At the r2SCAN meta-GGA level, EuTiN2 [Pmmn] shows a theoretical band gap of 0.00 eV.
At the evGW0 level, Cd2OCl2 [P-3m1] shows a theoretical band gap of 2.94 eV.
At the HSE06 hybrid DFT level, LiMgIrH6 [F-43m] shows a theoretical band gap of 4.52 eV.
At the r²SCAN+rVV10 level, BeGaAlTe4 [I-4] shows a theoretical band gap of 1.28 eV.
At the an optimally tuned hybrid with spin-orbit coupling level, (NH4)2Zn2P6O18·8H2O [P-1] shows a theoretical band gap of 9.30 eV.
According to HSE06 hybrid DFT, NaLiAgTaS4 [I222] has a theoretical band gap of 2.70 eV.
At the DD-r²SCANH with spin-orbit coupling level, RbVO2(OH)2 [Fdd2] shows a theoretical band gap of 7.92 eV.
At the HSE06 hybrid DFT level, ZrNF [P21/m] shows a theoretical band gap of 3.01 eV.